tetragonal Hf4NbN4 [I4/m, #87], pressure: 20 GPa / r2SCAN / unit-cell edge length a: 6.883 angstrom / c: 4.434 angstrom / D_calc: 13.64 g/cm³ / average nearest-neighbor distance: 2.166 angstrom / shortest center-to-vertex distance in the Hf coordination polyhedron: 2.162 angstrom / maximum first-shell bond length around hafnium: 2.217 angstrom
orthorhombic MnSn2TaO8 [Immm, #71] / HSE06 / unit-cell edge length a: 6.592 angstrom / length of lattice vector b: 6.876 angstrom / c: 12.34 angstrom / D_calc: 7.143 g/cm³ / average nearest-neighbor distance: 1.979 angstrom
tetragonal Hf5AlRh4 [P4/mmm, #123] / r2SCAN / unit-cell edge length a: 3.350 angstrom / c: 15.50 angstrom / D_calc: 12.71 g/cm³ / average nearest-neighbor distance: 2.815 angstrom / shortest center-to-vertex distance in the Al coordination polyhedron: 2.879 angstrom / maximum first-shell bond length around aluminum: 3.350 angstrom
Fe5Co4Ni [P4/m] / PBEsol / unit-cell edge length a: 6.231 angstrom / c: 2.822 angstrom / D_calc: 8.694 g/cm³ / average nearest-neighbor distance: 2.416 angstrom / shortest center-to-vertex distance in the Co coordination polyhedron: 2.412 angstrom / maximum first-shell bond length around cobalt: 2.430 angstrom
triclinic Co4FePtNi12 [P-1, #2], uniaxially strained by +2% along [100] / PBEsol / unit-cell edge length a: 4.386 angstrom / length of lattice vector b: 6.531 angstrom / c: 7.376 angstrom / D_calc: 10.13 g/cm³ / average nearest-neighbor distance: 2.424 angstrom / shortest center-to-vertex distance in the Ni coordination polyhedron: 2.401 angstrom
monoclinic PdNb2Se6 [C2/m, #12], biaxially strained by -1.5% in the (100) plane / r2SCAN+D3(BJ) / unit-cell edge length a: 13.48 angstrom / length of lattice vector b: 3.485 angstrom / c: 8.483 angstrom / D_calc: 6.585 g/cm³ / average nearest-neighbor distance: 2.542 angstrom / shortest center-to-vertex distance in the Nb coordination polyhedron: 2.572 angstrom
Nb2Fe3Ni [R-3m], spins parallel / PBEsol / unit-cell edge length a: 4.689 angstrom / c: 11.79 angstrom / D_calc: 9.140 g/cm³ / average nearest-neighbor distance: 2.489 angstrom
trigonal Sr3NbFe2O9 [P-3m1, #164] / PBEsol / unit-cell edge length a: 5.467 angstrom / c: 6.715 angstrom / D_calc: 5.842 g/cm³ / average nearest-neighbor distance: 2.081 angstrom
TaS2 [R-3m], +2% uniaxial strain along [0001] / r2SCAN+D3(BJ) / unit-cell edge length a: 3.360 angstrom / c: 36.59 angstrom / D_calc: 6.822 g/cm³ / average nearest-neighbor distance: 2.466 angstrom / shortest center-to-vertex distance in the S coordination polyhedron: 2.466 angstrom / maximum first-shell bond length around sulfur: 2.466 angstrom [expt.: unstrained TaS2 (6R, R-3m): a = 3.335, c = 35.85 Å; unstrained TaS2 (phase not stated): density = 6.86 g/cm³]
Tl3AsS3 [R3m], -0.8% biaxial strain in the (0001) plane / PBEsol / unit-cell edge length a: 9.371 angstrom / c: 7.040 angstrom / D_calc: 7.297 g/cm³ / average nearest-neighbor distance: 2.580 angstrom / shortest center-to-vertex distance in the As coordination polyhedron: 2.270 angstrom / maximum first-shell bond length around arsenic: 2.270 angstrom [expt.: unstrained Tl3AsS3 (ellisite, R3m): a = 9.57, c = 6.99 Å (synthetic), density = 7.1 g/cm³ (synthetic)]
rhombohedral In7P2As4Sb [R3m, #160], pressure: 6 GPa / r2SCAN / unit-cell edge length a: 4.199 angstrom / c: 72.24 angstrom / D_calc: 5.814 g/cm³ / average nearest-neighbor distance: 2.551 angstrom / shortest center-to-vertex distance in the Sb coordination polyhedron: 2.680 angstrom / maximum first-shell bond length around antimony: 2.741 angstrom
Sc4Mn2Fe2Si3Ge [Pm] / r2SCAN / unit-cell edge length a: 6.676 angstrom / length of lattice vector b: 3.826 angstrom / c: 7.675 angstrom / D_calc: 4.729 g/cm³ / average nearest-neighbor distance: 2.572 angstrom / lattice parameter β (conventional cell): 90.31 degrees